Simulation summary

Crystal & Case & Method & Remark & Result \\
\hline
adsorbate-free Mo(110) & band of the antisymmetric N-C stretch of CH bonded to two C and N (mixed with the rock of CH3 bonded to C; C-C stretch of CH3 bonded to C; one mode per cell) at the reacting site after the step SiH3(NiPr2) → SiH3* + NiPr2*, 1.1 nm² supercell & r2SCAN+rVV10 & not checked against measurements; the product may have lower forms & integrated IR absorption intensity per cell, polarised along the surface normal 0.0 km/mol \\
pristine (101̄0) face of GaN & ordered monolayer of the carboxylic acid C12H24O3 (R-COOH → RCOO* + H*, R = 11-hydroxyundecyl, H* on a surface anion) & optB88-vdW on rev-vdW-DF2 geometries & this kind of calculation missed its lab check & molecular areal density of lowest energy per molecule (candidates 2.43, 3.04 and 4.06) 3.04 molecules/nm² \\